Computed values

Within r2SCAN+rVV10//rev-vdW-DF2, the reaction MoH(NH2)Cp2* → Mo(NH2)Cp2* + H* on Mo/N-terminated β-Mo2N(001) (remark: the same calculation in rev-vdW-DF2 missed its lab check) is found to have an activation barrier from the adsorbed reactant of 0.45 eV.

the second transition state in the aqueous cleavage of the Sn-O bond of Sn(OH)3-OSn(OH)3 (a cluster model of SnO2) by acetic acid (3 further explicit waters, etchant at 1 mol/L, a path on which the metal first binds the new group; at this point: Sn-O forms and Sn-O breaks) was studied in ωB97M-V/SMD//B3LYP-D4, where its Sn-O Wiberg bond order (bond to the leaving group) equals 0.10, its intrinsic atomic orbital charge on the central Sn equals 1.93 e, its intrinsic atomic orbital charge on the leaving O equals -0.91 e and its Sn-O Wiberg bond order (forming bond) equals 0.31.

A Ga atom (bonded to 4 O; 2.76 Å from the defect) at interstitial H (charge -1; as H on metal; nearest metals Zn at 1.6 Å, Zn at 2.0 Å, In at 2.7 Å, Ga at 2.8 Å and Zn at 3.1 Å) in a-InGaZnO4 obtained at a quenching rate of 270 K ps⁻¹ was studied in LAK on r2SCAN geometries (remark: such values missed their lab check; a learned potential made the glass; usually not the lowest form at this charge; includes a lasting rearrangement of the glass), where its quadrupole coupling C_Q of ⁷¹Ga equals -16.4 MHz.

Within PBEsol, the In solute atom at the (0001) surface of ruthenium metal (space group P6_3/mmc) (unreconstructed, with the B step (close-packed, with a triangular microfacet), on the vicinal (01-19) surface with terraces 10.5 Å wide on average, between A and B steps in turn, one In per 8.1 Å of step, with In as an adatom on the terrace, in an hcp hollow) is found to have a height above the unrelaxed terrace of 2.19 Å and a shortest In-Ru distance of 2.75 Å.

A C atom (bonded to 3 C) of intact adsorbed benzaldehyde on dehydrated a-SiO2 (strained, exposed Si sites, 1.4 free OH nm⁻²) (coverage 0.69 per nm²) was studied in HSE06 ΔSCF on r2SCAN+rVV10 geometries (remark: its lab check passed, but had no case like this; one small patch, and a learned potential made the glass; the surface is metastable, as it has a lower form; at best metastable, as a reacted form is lower), where its core-level C 1s binding energy (from the vacuum level of the adsorbate-free surface, calibrated to one measured line) equals 291.69 eV.

Ti-doped tetragonal Hf0.5Zr0.5O2 (P42/nmc) with 12.5% of the cation sites substituted (clamped to the polar phase's (001) plane at +2% biaxial strain, in its own lowest orientation, one quasi-random Hf14Zr14Ti4O64 cell) was studied in r2SCAN (remark: not checked against measurements; the tetragonal cell is distorted, and is tetragonal only on average), where its mean optical permittivity equals 4.92.

Sb_Zn in zinc blende ZnSe (space group F-43m) was studied in r2SCAN with HSE06 band edges (remark: a charge may not be stable; the host's gap may be too narrow), where its transition level above valence band (0/-1) equals 2.41 eV and its transition level below conduction band (0/-1) equals 0.01 eV. Measurements on ZnSe (F-43m) find a defect level above the valence band of 0.7 eV (for Sb, acceptor) and a defect level above the valence band of 1.3 eV (for Sb, acceptor).

Ta single atom on pristine 1T-phase HfS2 monolayer, free-standing was studied in r2SCAN+rVV10 (remark: not checked against measurements; may not be converged), where its barrier to pass through the sheet from where it lands equals 2.78 eV.

gaseous Mo(CO)2(PH3) (name: dicarbonyl(phosphine)molybdenum) was studied in ωB97M-V//ωB97X-D3(BJ), where its Mo 5s share of the extra electron's orbital in the relaxed anion equals 55 %, its Mo 4d share of the extra electron's orbital in the relaxed anion equals 8 %, its C 2p share of the extra electron's orbital in the relaxed anion equals 5 %, its C 2s share of the extra electron's orbital in the relaxed anion equals 5 %, its share of the extra electron's orbital in the relaxed anion that lies outside the free atoms' occupied shells equals 21 % and its root-mean-square radius of the extra electron's orbital in the relaxed anion equals 2.5 Å.

a freestanding (001)-oriented monoclinic ZrO2 (P21/c) thin film with a thickness of 8 cation layers (with 2 H2O taken up on each face per 27 Å² cell) was studied in r2SCAN+rVV10 (remark: not checked against measurements), where its surface stress along the cell's 5.13 Å edge (positive if tensile) equals 0.03 N/m, its surface stress perpendicular to the cell's 5.13 Å edge (positive if tensile) equals 1.25 N/m and its magnitude of the shear surface stress along the cell's 5.13 Å edge equals 0.54 N/m.

the gas-phase reaction Ti(vinyl)4 → Ti(vinyl)3 + vinyl was studied in ωB97M-V//PBE0-D3(BJ) (remark: not checked against measurements), where its bond dissociation enthalpy at 298 K equals 243.1 kJ/mol, its Gibbs energy of reaction at 298 K and 1 bar equals 199 kJ/mol, its Gibbs energy of reaction at 500 K and 1 bar equals 166 kJ/mol and its Gibbs energy of reaction at 700 K and 1 bar equals 131 kJ/mol.

a 4-layer stack of InSe in AbbA CaaC AbbA BaaB stacking (sites lettered from the bottom, anions in capitals) was studied in HSE06 on r2SCAN+rVV10 geometries (remark: not checked against measurements), where its mean electrostatic potential at layer 2's atoms minus layer 1's (from the bottom) equals 13.5 mV, its mean electrostatic potential at layer 3's atoms minus layer 2's (from the bottom) equals -0.4 mV and its mean electrostatic potential at layer 4's atoms minus layer 3's (from the bottom) equals -13.3 mV.

the NH3 adlayer on the Si-terminated C54 TiSi2(111) surface (1.36 nm² cell) was studied in optB88-vdW//rev-vdW-DF2 (remark: not checked against measurements; the surface itself rearranges; a forced packing, past saturation), where its mean adsorption energy per adsorbate (negative if bound) (5.9 per nm²) equals -0.11 eV.

Te-substituted InP (F-43m, 3.12% Te occupancy on the P site, 6.1×10²⁰ cm⁻³) (periodic array of neutral dopants, at the undoped r2SCAN+rVV10 lattice, no spin-orbit coupling) was studied in r2SCAN (remark: the same calculation in HSE06 missed its lab check), where its calculated change in the band gap (undoped host with as many electrons in jellium) equals -0.010 eV.

Within r2SCAN+rVV10, HfO2 + 6.25 at.% Er (cation basis), orthorhombic Pbca, antipolar, with 1.56% of O sites empty to balance the dopant charge (stress-free, one quasi-random Hf30Er2O63 cell) (remark: not checked against measurements) is found to have an energy relative to the polar Pca21 phase of -15.3 meV per formula unit.

Within r2SCAN, vacancy-compensated Mg-doped HfO2 (monoclinic, P21/c) with 3.12% Mg on cation sites and 1.56% vacancies on O sites (clamped to the polar phase's (001) plane at -3% biaxial strain, in its own lowest orientation, one quasi-random Hf31MgO63 cell) (remark: not checked against measurements) is found to have an energy relative to the polar Pca21 film of -50.6 meV per formula unit.

the gas-phase reaction Al(dmap)(CH3)2 → Al(CH3N(CH2)CH2CH(CH3)O)(CH3) + CH4 (dmap: 1-dimethylamino-2-propoxide) was studied in ωB97M(2)//PBE0-D3(BJ) (remark: the same calculation in ωB97M-V missed its lab check on main-group barriers), where its activation enthalpy at 298 K (one step) equals 250.8 kJ/mol.

Within r2SCAN+rVV10, one H2 molecule on free-standing graphene with a Stone-Wales defect (remark: r2SCAN+rVV10 missed its lab check on the few such cases measured) is found to have an adsorption energy (in its physisorption well, negative if bound) of -0.039 eV.

Within ωB97M-V/SMD//B3LYP-D4 with no outer waters, the aqueous equilibrium [Sn(H2O)6]⁴⁺ + Cl⁻ ⇌ [SnCl(H2O)5]³⁺ + H2O (remark: this method missed its lab check; the method's mean absolute error on like measurements is 8.1 log units) is found to have a log10 of the binding constant at 25 °C of 21.7 and a standard Gibbs energy of reaction at 25 °C of -123.6 kJ/mol.

the reaction 3 Mo(PF3)6(g) + 2 SiH2I2(g) → Mo3Si(s) + SiI4(g) + 18 PF3(g) + 2 H2(g) was studied in RPBE//rev-vdW-DF2 (remark: this method missed its lab check, putting depositions too far uphill), where its electronic reaction energy equals 4.42 eV, its reaction free energy with each gas at 1 bar (200 °C) equals -9.11 eV, its reaction free energy with each gas at 1 bar (300 °C) equals -11.64 eV and its reaction free energy with each gas at 1 bar (400 °C) equals -14.13 eV.

Within r2SCAN with semicore states, a Zn atom (bonded to 4 O at 1.93 to 2.09 Å) in amorphous In-Zn-O with In:Zn = 2:1 (defect-free, quenched sample 1) (remark: such values missed their lab check; a learned potential made the glass) is found to have a quadrupole coupling C_Q of ⁶⁷Zn of -22.4 MHz.

The reaction HfCl4 → HfCl3* + Cl* on amorphous Ta2O5 with 4.7×10¹⁴ OH/cm² (1.27 nm² cell) was studied in r2SCAN+rVV10 (remark: an unconfirmed saddle; one patch of a glass that a learned potential made; the slab has a lower form), where its Hf-O distance at the transition state (a bond that the reaction forms) equals 2.19 Å, its Cl-Ta distance at the transition state (a bond that the reaction forms) equals 2.62 Å, its Hf-Cl distance at the transition state (a bond that the reaction breaks) equals 2.95 Å and its lower bound on the transition state's imaginary frequency equals 66 cm-1.

Within LAK, interstitial O in a stack with an a-ZrO2 dielectric and Pt(111) top and bottom electrodes (0.9 Å from the electrode's outer plane at interface 2, 9.9×10¹³ per cm²) (remark: one site in one model; run without spin) is found to have a number of Bader electrons that the electrode gains from the defect of -0.94 and a Bader charge of the O atom of -1.00 e.

Within HSE06-D3(BJ)//r2SCAN+rVV10, the etch step (*Ge)(*GeH)2GeH + H2O(g) → (*Ge)(*GeH)GeH(OH) + *GeH2 (H2O breaking the Ge-Ge chain bond) on slab of Ge(110) whose top-layer atoms are each capped with one H (1.36 nm² cell) (remark: not checked against measurements) is found to have an adsorption energy before reaction (negative if bound) of -0.13 eV and a reaction energy (from the separated reactants to the product) of 1.04 eV.

Within PBE0-D3(BJ) on r2SCAN+rVV10 geometries, the reaction Si-H + HF → Si-F + H2 of one molecule with one Si-H bond in silicon-rich amorphous SiN:H network in which H makes up 13% of the atoms (Si52N56H16 cell) (at one 1.48 Å bond picked as typical, with the attacked Si bonded to 1 H and 3 N, and the leaving H to 1 Si) (remark: the glass is a bond-switching model) is found to have a calculated gap of the cell at Γ (before the molecule comes) of 4.08 eV, a calculated gap of the cell at Γ (with the molecule beside it, before it reacts) of 4.08 eV, a calculated gap of the cell at Γ (at the transition state) of 4.07 eV and a calculated gap of the cell at Γ (in the product) of 4.08 eV.

V_N-Ca_Ga in wurtzite gallium(III) nitride (space group P6_3mc) (net spin 0 μB at charge +2 and 1 μB at charge +1) was studied in r2SCAN (remark: this method missed its lab check), where its transition level above valence band (+2/+1) equals 0.32 eV and its transition level below conduction band (+2/+1) equals 2.04 eV.

CH2CH(CH2)O(ads) → CH2CHCH2(ads) + O(ads) on the Ir(211) surface was studied in rev-vdW-DF2 (remark: this method missed its lab check), where its activation barrier from the adsorbed reactant equals 0.70 eV.

Within HSE06, an O vacancy with added 2 H near the interface of SiO2 on the polar faces of 4H-SiC (0.9 Å into the amorphous SiO2 from interface 1, the Si face, (0001), of 4H-SiC against SiO2) (remark: one site in one model; this method missed its lab check) is found to have an isotropic Si-29 hyperfine coupling of the atom with the most spin (charge state +1) of -558.3 MHz.

An O atom (bonded to 2 Ga and 1 Zn; 3.00 Å from the defect) at interstitial H (charge +1; as a hydroxyl; nearest metals Ga at 2.2 Å, Ga at 2.3 Å, Ga at 2.6 Å, Ga at 2.8 Å and Ga at 3.4 Å) in amorphous Ga-Zn-O with Ga:Zn = 2:1 was studied in HSE06 on r2SCAN geometries (remark: such values missed their lab check; a learned potential made the glass), where its quadrupole coupling C_Q of ¹⁷O equals 5.65 MHz.

Within HSE06-D3//r2SCAN+rVV10, N2O on 4H-SiC(0001) terminated by one H atom per surface Si atom (coverage 1.02 per nm², intact) (remark: not checked against measurements; at best metastable, as a reacted form is lower in r2SCAN+rVV10) is found to have an adsorption energy (negative if bound) of -0.16 eV.

C_B in boron nitride (space group F-43m) (charge 0, spin 1/2, about C3v symmetry, nucleus: B with 4 N at 1.49 to 1.58 Å, 2.82 Å from the atom with the most spin, mean of 3 alike) was studied in HSE06 (remark: this charge is never the stable one; in a test radical the isotropic part was over 25% off the all-electron value), where its isotropic ¹¹B hyperfine coupling a equals -6.52 MHz and its axial ¹¹B hyperfine coupling b (A∥ = a + 2b) equals 1.19 MHz.

clean Ta-terminated Ta2Si(110) surface (CuAl2-type structure) (cut with its top layer 0.75 Å above the next (Si) layer, primitive surface cell) was studied in PBEsol + Boltzmann transport (remark: the same calculation in r2SCAN missed its lab check on pure metals; a lower electronic state was found but not used), where its diffuseness 1 - p of electron scattering (share of drift momentum lost, 0 if specular) equals 0.225, its added resistivity times thickness per surface of a thick film (averaged over current directions) equals 6.43 μΩ cm nm, its added resistivity times thickness per surface of a thick film (current along [001]) equals 4.77 μΩ cm nm, its added resistivity times thickness per surface of a thick film (current along [1-10]) equals 8.09 μΩ cm nm, its diffuseness 1 - p of electron scattering (share of drift momentum lost, 0 if specular) (before relaxation) equals 0.284 and its added resistivity times thickness per surface of a thick film (if it were fully diffuse) equals 28.51 μΩ cm nm.